* a-Al2O3 with OH coverage of 7.2 nm⁻², F atom (in C2F3O2; bonded to C; one of 3 alike) of reacted CF3COOH (split into C2F3O2 (on Al) and H (on O)), areal coverage of 0.90 per square nanometer: HSE06 ΔSCF on r²SCAN+rVV10 geometries (remark: not checked against measurements; one small patch, and a learned potential made the glass; the surface is metastable, as it has a lower form; other products may be lower) E_B(F 1s) − E_B(F 1s, F bonded to C in CF3COOH gas) -1.04 eV
* 4H-SiC, V_C–H_i center, 4H polytype, charge 0, spin 1/2, on the quasi-cubic site of C, about Cs symmetry, nucleus: Si with 4 C at 1.88 to 1.91 Å, 6.25 Å from the atom with the most spin: DD-PBE0 on HSE06 geometries Voronoi atomic spin population ρ 0.013 electrons
* quartz (SiO2) in No. 154, point defect P_O, μ_tot(q = +4) = 1 μB, μ_tot(q = +3) = 0 μB, q = +3 in a metastable atomic configuration: r2SCAN (remark: it has rearranged away from the named sites; one charge is never the lowest (negative U); a lower electronic state was found; an unsure charge correction; such barriers missed their lab check, and real ones can be far lower) Marcus activation energy for electron capture by the defect in charge state +4 2.09 eV, classical hole-capture energy barrier from the crossing of the configuration-coordinate curves, initial charge +3 0.42 eV, E_b (Marcus), hole capture, q = +3 0.40 eV
* β-Si3N4(0001) covered with NH2 (6.0 nm⁻²) and NH (6.0 nm⁻²), band of the N-H stretch of NH bonded to two Si (one mode per cell) at the reacting site after the step N-HfCl3* + NH3 → N-HfCl2(NH2)* + HCl (earlier: HfCl4 binds at N-H and loses Cl as HCl), 1.5 nm² per periodic cell: r²SCAN+rVV10 (remark: not checked against measurements; the product may have lower forms) infrared band strength per cell for out-of-plane polarisation 13 km/mol
* H/Si(111) at a coverage of one H on each first-layer Si, reaction Si-H* + ZrCl4 → Si-ZrCl3* + HCl (ligand exchange on a hydrogen-ended surface), A_cell = 1.15 nm²: rev-vdW-DF2//r²SCAN+rVV10 (remark: not checked against measurements) pre-reaction adsorption energy (negative = energetically favorable) -0.40 eV, final-state energy with the by-product desorbed, referenced to the isolated reactants 1.34 eV, energy of the adsorbed products relative to the separated reactants, prior to desorption 1.19 eV, desorption energy E_des of the gaseous product 0.15 eV
* amorphous indium zinc oxide with an atomic In:Zn ratio of 2:1, In atom (neighbours O at 2.04, 2.06, 2.14, 2.15 and 2.41 Å; nearest metal In at 3.07 Å; 5.38 Å from the defect) at an O vacancy (charge +1; the missing O was bonded to 4 In; nearest metals In at 2.0 Å, In at 2.3 Å, In at 2.4 Å, In at 2.8 Å and Zn at 3.7 Å): r2SCAN (remark: not checked against measurements; a learned potential made the glass; the structure isn't a minimum in HSE06; it may ionize in a larger cell; this method's Ga and In couplings were 30 to 70% too small in two measured radicals; the isotropic part lacks core polarization; this form is never the stable one in HSE06) isotropic hyperfine parameter a for In-115 84.3 MHz, ¹¹⁵In hyperfine coupling tensor principal component (smallest in magnitude) 82.3 MHz, middle eigenvalue of the In-115 hyperfine matrix (ordered by magnitude) 82.5 MHz, ¹¹⁵In hyperfine interaction along the principal axis of strongest coupling 88.2 MHz
* periclase (MgO), point defect Ga_Mg, charge state +1, free-carrier scattering neglected: r²SCAN + T-matrix and Boltzmann transport (remark: this method missed its lab check on dopants that give free carriers; the defect's scattering is probably a little low) lattice thermal conductivity at 300 K for a defect concentration of 1 × 10¹⁷ cm⁻³ 53.8 W/mK, κ_L at 300 K with 1 × 10¹⁸ defects/cm³ 53.6 W/mK, κ_L at 300 K with 1 × 10¹⁹ defects/cm³ 52.3 W/mK, κ_ph (T = 300 K, N_def = 1 × 10²⁰ cm⁻³) 44.2 W/mK, lattice thermal conductivity at 300 K for a defect concentration of 1 × 10²¹ cm⁻³ 25.0 W/mK
* the bcc W(110) / 4 atomic planes of hcp Ti(0001) / bcc W(110) junction, listed from the bottom up, matched at 15:14:15 surface cells, strained by up to 1.3%, close-packed rows parallel: r2SCAN (remark: an idealized interface) interlayer distance between Ti and the upper W 2.29 Å, closest Ti–W contact distance between the Ti and the overlying W 2.68 Å
* atomic F adsorbed on GaN(10-10), with one NH2 on each top Ga and one H on each top N, coverage 1.01 per nm²: RPBE-D3//r²SCAN+rVV10 (remark: not checked against measurements; at best metastable, as a reacted form is lower in r2SCAN+rVV10) electronic adsorption energy ΔE_ads, exothermic negative -2.45 eV, ΔE_ads relative to ½ F2(g) -1.47 eV
* bare Ru(0001), reaction MoCl5 → MoCl4* + Cl* at a full inhibitor layer of butanal (bound by butanal → C4H7O* + ½ H2; 3.8 per nm²), 1.57 nm² cell: rev-vdW-DF2//r²SCAN+rVV10 (remark: not checked against measurements; the inhibitors move aside, over an unknown barrier) reaction energy with the products still adsorbed, referenced to the separated reactants -1.91 eV
* N2H4 adsorbed on the N/Ti termination of TiN(100): optB88-vdW//rev-vdW-DF2 (remark: the same calculation in rev-vdW-DF2 missed its lab check) adsorbate binding energy (negative = attractive) -1.13 eV, formation energy referenced to gas-phase NH3 and H2 0.75 eV
* isolated neutral He–Y diatomic system, state: lowest found, energy reference: free atoms: scalar-relativistic LDA (remark: not checked against measurements) interaction energy at a separation of 2.2 Å 0.201 eV, interaction energy at a separation of 2.4 Å 0.141 eV, interaction energy at a separation of 2.6 Å 0.100 eV, interaction energy at a separation of 2.8 Å 0.066 eV, interaction energy at a separation of 3 Å 0.039 eV, interaction energy at a separation of 3.25 Å 0.015 eV
* aqueous cleavage of the B-O bond of [B(OH)F2-OSiH3]⁻ (a cluster model of borosilicate glass) by acid hydrolysis with H3O⁺, 3 additional explicit water molecules, 1 M etchant, direct pathway without an adduct, not the lowest path found: ωB97M-V/SMD//B3LYP-D4 (remark: this method missed its lab check) activation free energy at 25 °C (largest rise from the reactants or any earlier minimum) 65.2 kJ/mol
* H_i in a-In-Zn-O (In:Zn = 1:2), charge state 0, H bonded to two Zn atoms (1.76 and 1.78 Å), closest O 2.35 Å away from H: r2SCAN (remark: a learned potential made the glass) Bader atomic charge of H -0.21 e
* tetragonal (P42/nmc) Hf0.5Zr0.5O2 with La on 6.25% of the cation sites and Ta on 6.25% of the cation sites, clamped to the polar phase's (001) plane at 0% biaxial strain, in its own lowest orientation, one quasi-random Hf14Zr14La2Ta2O64 cell: r²SCAN+rVV10 (remark: the tetragonal cell is distorted, and is tetragonal only on average) effective coordination of Ta atoms 5.2, average bond distance of Ta to its bonded neighbors 1.967 Å, effective coordination of O atoms 3.1, average bond distance of O to its bonded neighbors 2.131 Å
* W replacing Ga, plus added H, near the interface of an amorphous Al2O3 layer on amorphous InGaZnO4, 6.7 Å from interface 1 on the amorphous InGaZnO4 side: r2SCAN (remark: one site in one model; includes a wider rearrangement of the stack; not checked against measurements) binding energy of H relative to a free H atom (positive if bound), Fermi level at the VBM of amorphous InGaZnO4 4.47 eV, binding energy of H relative to a free H atom (positive if bound), Fermi level at midgap of amorphous InGaZnO4 3.72 eV, binding energy E_b referenced to an isolated H atom, positive for a bound state, for the Fermi level at the conduction band minimum of amorphous InGaZnO4 2.96 eV
* the gas-phase dissociation IrHCl2⁻ → IrCl2⁻ + H: ωB97M-V//ωB97X-D3(BJ) (remark: not checked against measurements) energy change on dissociation at 0 K 2.57 eV
* solid Si6O7Cl10 (SMILES Cl[Si]1(Cl)O[Si](Cl)(Cl)O[Si]2(Cl)O[Si](Cl)(Cl)O[Si](Cl)(Cl)O[Si](Cl)(O1)O2), molecular solid, P21/m, 2 f.u. per primitive cell: r²SCAN-D4//rev-vdW-DF2 (remark: the same calculation in rev-vdW-DF2 missed its lab check on differences between like compounds) vibrationless sublimation energy Δ_subE at 0 K 138.5 kJ/mol, molar enthalpy of sublimation at T = 298 K, taken as the electronic sublimation energy minus 2RT 133.6 kJ/mol, change in D4 dispersion energy on sublimation (static, gas minus crystal) 100.4 kJ/mol
* gas-phase ion-pair formation e⁻ + Ru(allyl)I(CO)3 → Ru(allyl)(CO)3⁺ + I⁻ + e⁻: ωB97M-V//ωB97X-D3(BJ) (remark: not checked against measurements) thermochemical threshold at 0 K 6.11 eV
* gas-phase dissociative electron attachment e⁻ + RhCp(CO)(N2) → Rh(CO)(N2)⁻ + Cp: PBE0-D3(BJ)//ωB97X-D3(BJ) (remark: not checked against measurements) thermochemical threshold at 0 K 1.59 eV
* the reaction Rh(acac)(CO)2* + O* → Rh(acac)(CO)* + CO2* on Rh(211), acac: acetylacetonate: r²SCAN+rVV10//rev-vdW-DF2 (remark: the same calculation in rev-vdW-DF2 missed its lab check; the path may rise further; only an estimate, as no saddle converged; the slab's lower magnetic state isn't used) E_act vs. separately adsorbed reactants 1.99 eV
* Ir single atom on freestanding 1H-MoS2 (monolayer) with a 21.8° tilt grain boundary of 5-7 dislocation cores and S-S bonds: RPBE on r²SCAN+rVV10 geometries (remark: not checked against measurements; the path didn't fully converge; assumes that the spin changes freely; leaving the opening costs more) permeation barrier across the sheet, referenced to the lowest-energy site 1.83 eV
* C in No. 227, point defect Cl_C, charge -1, spin 1, about C2v symmetry, nucleus: C with 3 C at 1.48 to 1.49 Å and 1 Cl at 2.08 Å, with the most spin, mean of 2 alike: DD-PBE0 on HSE06 geometries isotropic HFCC for ¹³C 84.4 MHz, dipolar part of the ¹³C hyperfine interaction, (A∥ − A_iso)/2 32.2 MHz, Voronoi atomic spin population ρ 0.529 electrons
* (11-20)-oriented 180° domain wall in Al0.583Sc0.208Y0.208N with the wurtzite structure, armchair inversion domain boundary, single random configuration of 240 sites: PBEsol on r²SCAN+rVV10 geometries (remark: not checked against measurements) domain wall formation energy (DWE) 167 mJ/m², mean E_b for domain wall motion by one step, wall kept flat 118 mJ/m²